Calculated properties

## HfZrO4 in P2_1, #4
HSE06 hybrid DFT results
calculated least direct gap: 5.41 eV
calculated band gap with spin-orbit coupling: 5.34 eV

## TiIr2 in Cmmm, #65
r2SCAN meta-GGA results
root-mean-square Fermi velocity: 5.14 10⁵ m/s
plasma frequency along a: 3.86 eV
plasma frequency along b: 5.71 eV
plasma frequency along c: 5.61 eV

## Hf3S2 in I4/mmm, #139
r2SCAN+D4 results
density: 10.68 g/cm³
energy above competing phases: 111 meV/atom
states at Fermi level: 0.29 per eV per atom

## Cu3In2GaSe6 in C2, #5
HSEsol results
volume: 23.1 Å³ per atom